Computed values

Q: What does MACE-MPA-0 (machine-learned potential) give for IrCoSi4 (R-3m)?
A: The volume is 14.3 Å³ per atom.

Task: estimate the DFT (PBEsol) result for the (010) surface of monoclinic ordered In0.8Al0.2P0.8Sb0.2 (Cm) (4.2 Å film).
Answer: electron affinity 3.58 eV

Task: estimate the PET-OMAD-S (machine-learned potential) result for orthorhombic In5N2P3 (Imm2).
Answer: lowest optical phonon at the zone centre (negative if imaginary) 51.73 cm⁻¹

Q: What does DFT (PBE) give for the (001) surface of monoclinic TiVSi4 (P2/c) (6.1 Å film)?
A: The work function is 4.27 eV.